Crystal, Case, Functional, Remark, Bond dissociation energy at 0 K [eV]
gas-phase dissociation GeMe2Br → GeMeBr + CH3, -, B2GP-PLYP-D3(BJ)//ωB97X-D3(BJ), not checked against measurements, 1.71
gas-phase dissociation Ti(OMe)4(OH2) → Ti(OMe)3(OH2) + OCH3, -, ωB97M-V//ωB97X-D3(BJ), not checked against measurements, 3.73
gas-phase dissociation Pt(MeCp)Me3 → Pt(MeCp)Me2 + CH3, -, B2GP-PLYP-D3(BJ)//ωB97X-D3(BJ), not checked against measurements, 2.30
gas-phase C₂H₅Cl fragmenting into C₂H₅ and atomic chlorine, parent molecule: chloroethane, CCSD(T)//ωB97X-D3(BJ), not checked against measurements, 3.55